Relaxed structures from a DFT study of these cases:
- Sn in place of one Ti atom 0.2 Å below the Si/Ti-terminated Ti5Si3(0001) surface
- Sn in place of one Ti atom 1.1 Å below the Si/Ti-terminated Ti5Si3(0001) surface
- Sn in place of one Ti atom 3.8 Å below the Si/Ti-terminated Ti5Si3(0001) surface
- Sn in place of one Ti atom 5.1 Å below the Si/Ti-terminated Ti5Si3(0001) surface

They can include metastable forms, forms that only their symmetry keeps from distorting, and reference structures, such as a clean host or a free molecule. Many lattices were held, and may come from another functional. Learned potentials proposed many of the starting structures, and made any amorphous part.

A slab (18 Si, 1 Sn and 27 Ti atoms), relaxed in rev-vdW-DF2 with the first 16 atoms held:
46
Lattice="7.4436 0 0 -3.7218 6.4463 0 0 0 26.3" pbc="T T F"
Si 2.915 0 5.5
Ti 5.585 0 5.5
Ti 0.929 1.609 5.5
Si -1.458 2.524 5.5
Si 2.264 3.922 5.5
Ti -2.793 4.837 5.5
Ti 3.722 2.149 6.776
Ti 0 4.298 6.776
Ti 1.858 0 8.052
Si 4.529 0 8.052
Ti -0.929 1.609 8.052
Si 1.458 2.524 8.052
Si -2.264 3.922 8.052
Ti 2.793 4.837 8.052
Ti 3.722 2.149 9.328
Ti 0 4.298 9.328
Si 2.919 0 10.589
Ti 5.594 0 10.626
Ti 0.92 1.599 10.594
Si -1.462 2.533 10.611
Si 2.26 3.914 10.611
Ti 4.642 4.848 10.594
Ti 3.723 2.138 11.879
Ti 0.001 4.308 11.879
Ti 1.828 0 13.103
Si 1.454 2.526 13.127
Si 5.176 3.921 13.127
Si 4.498 0 13.216
Ti 6.509 1.6 13.168
Ti 2.787 4.847 13.168
Ti 3.722 2.199 14.453
Ti 0 4.248 14.453
Si 2.939 0 15.526
Ti 0.887 1.597 15.632
Ti 4.608 4.849 15.631
Ti 5.581 0 15.738
Si 5.95 2.576 15.805
Si 2.229 3.87 15.805
Ti 3.728 1.932 17.153
Ti 0.006 4.515 17.153
Ti -0.757 1.55 18.093
Si 1.527 2.764 18.08
Si 5.249 3.683 18.08
Ti 2.965 4.898 18.093
Sn 1.686 0.001 18.305
Si 4.799 0 18.408

A slab (18 Si, 1 Sn and 27 Ti atoms), relaxed in rev-vdW-DF2 with the first 16 atoms held:
46
Lattice="7.4436 0 0 -3.7218 6.4463 0 0 0 26.3" pbc="T T F"
Si 2.915 0 5.5
Ti 5.585 0 5.5
Ti 0.929 1.609 5.5
Si -1.458 2.524 5.5
Si 2.264 3.922 5.5
Ti -2.793 4.837 5.5
Ti 3.722 2.149 6.776
Ti 0 4.298 6.776
Ti 1.858 0 8.052
Si 4.529 0 8.052
Ti -0.929 1.609 8.052
Si 1.458 2.524 8.052
Si -2.264 3.922 8.052
Ti 2.793 4.837 8.052
Ti 3.722 2.149 9.328
Ti 0 4.298 9.328
Ti 5.6 0.002 10.598
Ti 0.923 1.596 10.598
Si -1.457 2.537 10.606
Si 2.254 3.916 10.606
Ti 4.642 4.849 10.598
Si -0.797 6.44 10.606
Ti 3.722 2.149 11.863
Ti 0 4.298 11.895
Si 1.448 2.542 13.147
Si -2.244 3.921 13.146
Si 0.797 6.429 13.147
Ti 1.841 0.008 13.153
Ti 6.516 1.59 13.153
Ti 2.809 4.848 13.153
Ti 3.722 2.149 14.38
Ti 0 4.297 14.531
Si 2.915 0.071 15.639
Si 5.925 2.489 15.64
Si 2.326 3.886 15.639
Ti 0.914 1.613 15.699
Ti -2.782 4.849 15.698
Ti 1.868 6.431 15.699
Ti 3.722 2.149 17.107
Sn 0 4.298 17.473
Ti -0.882 1.542 18.049
Ti 2.828 4.911 18.049
Ti -1.945 6.44 18.049
Si 4.548 0.154 18.421
Si 1.582 2.431 18.422
Si 5.036 3.862 18.421

A slab (18 Si, 1 Sn and 27 Ti atoms), relaxed in rev-vdW-DF2 with the first 16 atoms held:
46
Lattice="7.4436 0 0 -3.7218 6.4463 0 0 0 26.3" pbc="T T F"
Si 2.915 0 5.5
Ti 5.585 0 5.5
Ti 0.929 1.609 5.5
Si -1.458 2.524 5.5
Si 2.264 3.922 5.5
Ti -2.793 4.837 5.5
Ti 3.722 2.149 6.776
Ti 0 4.298 6.776
Ti 1.858 0 8.052
Si 4.529 0 8.052
Ti -0.929 1.609 8.052
Si 1.458 2.524 8.052
Si -2.264 3.922 8.052
Ti 2.793 4.837 8.052
Ti 3.722 2.149 9.328
Ti 0 4.298 9.328
Si 2.928 0 10.619
Ti 0.927 1.597 10.609
Si -1.459 2.529 10.595
Si 2.261 3.916 10.599
Ti -2.797 4.848 10.617
Ti 1.881 6.445 10.584
Ti 3.725 2.16 11.877
Ti -0.001 4.284 11.882
Ti -0.915 1.598 13.137
Ti 2.808 4.846 13.139
Si 0.81 6.444 13.095
Si 1.475 2.536 13.17
Si -2.255 3.91 13.183
Ti -1.857 6.444 13.188
Ti 3.736 2.105 14.459
Ti 0.003 4.321 14.457
Si 2.256 3.851 15.641
Ti 1.889 6.408 15.562
Ti 0.947 1.585 15.655
Si 5.986 2.506 15.67
Ti -2.781 4.857 15.72
Si -0.746 6.435 15.823
Ti -0.031 4.149 17.128
Ti 3.787 2.212 17.19
Si 2.872 5.037 17.835
Ti 6.607 1.295 17.937
Ti -1.928 6.361 18.145
Si 0.718 6.362 18.071
Si 1.42 2.353 18.234
Sn 5.237 3.774 19

A slab (18 Si, 1 Sn and 27 Ti atoms), relaxed in rev-vdW-DF2 with the first 16 atoms held:
46
Lattice="7.4436 0 0 -3.7218 6.4463 0 0 0 26.3" pbc="T T F"
Si 2.915 0 5.5
Ti 5.585 0 5.5
Ti 0.929 1.609 5.5
Si -1.458 2.524 5.5
Si 2.264 3.922 5.5
Ti -2.793 4.837 5.5
Ti 3.722 2.149 6.776
Ti 0 4.298 6.776
Ti 1.858 0 8.052
Si 4.529 0 8.052
Ti -0.929 1.609 8.052
Si 1.458 2.524 8.052
Si -2.264 3.922 8.052
Ti 2.793 4.837 8.052
Ti 3.722 2.149 9.328
Ti 0 4.298 9.328
Ti 5.604 0.004 10.603
Ti 0.924 1.592 10.604
Si -1.453 2.539 10.603
Si 2.25 3.919 10.604
Ti 4.638 4.851 10.604
Si -0.797 6.435 10.604
Ti 3.722 2.149 11.85
Ti 0 4.297 11.902
Si 4.551 0.075 13.094
Si 1.512 2.467 13.094
Si 5.103 3.903 13.095
Ti -0.918 1.611 13.192
Ti 2.785 4.846 13.193
Ti -1.868 6.435 13.193
Ti 3.722 2.148 14.462
Sn 0 4.298 14.537
Ti 0.895 1.576 15.744
Ti -2.804 4.883 15.747
Ti 1.909 6.432 15.744
Si 2.937 0.11 15.828
Si 5.879 2.487 15.826
Si 2.349 3.846 15.827
Ti -0.001 4.296 17.241
Ti 3.724 2.149 17.292
Ti 1.86 0.005 18.142
Ti 6.512 1.603 18.138
Ti 2.798 4.834 18.14
Si 1.432 2.503 18.367
Si -2.269 3.955 18.372
Si 0.838 6.433 18.367

A slab (18 Si, 1 Sn and 27 Ti atoms), relaxed in rev-vdW-DF2 with the first 16 atoms held:
46
Lattice="7.4436 0 0 -3.7218 6.4463 0 0 0 26.3" pbc="T T F"
Si 2.915 0 5.5
Ti 5.585 0 5.5
Ti 0.929 1.609 5.5
Si -1.458 2.524 5.5
Si 2.264 3.922 5.5
Ti -2.793 4.837 5.5
Ti 3.722 2.149 6.776
Ti 0 4.298 6.776
Ti 1.858 0 8.052
Si 4.529 0 8.052
Ti -0.929 1.609 8.052
Si 1.458 2.524 8.052
Si -2.264 3.922 8.052
Ti 2.793 4.837 8.052
Ti 3.722 2.149 9.328
Ti 0 4.298 9.328
Si 2.956 0 10.484
Ti 5.567 0 10.594
Ti 0.934 1.608 10.589
Si -1.458 2.524 10.621
Si 2.264 3.922 10.621
Ti -2.788 4.838 10.589
Ti 3.722 2.123 11.881
Ti 0 4.323 11.881
Si 4.638 0 13.124
Sn 1.698 0 13.181
Ti -0.86 1.583 13.171
Si 1.487 2.705 13.224
Si 5.209 3.741 13.226
Ti 2.862 4.863 13.172
Ti 3.714 2.046 14.484
Ti -0.007 4.4 14.484
Ti 5.616 -0.001 15.662
Si -1.448 2.546 15.681
Si 2.274 3.9 15.683
Ti 0.948 1.588 15.79
Ti -2.774 4.858 15.791
Si 3.032 0 15.996
Ti 3.749 2.236 17.19
Ti 0.025 4.211 17.189
Ti -0.894 1.596 18.078
Ti 2.827 4.848 18.079
Si 4.544 0 18.197
Ti 1.894 0 18.255
Si 1.473 2.49 18.383
Si -2.249 3.957 18.386
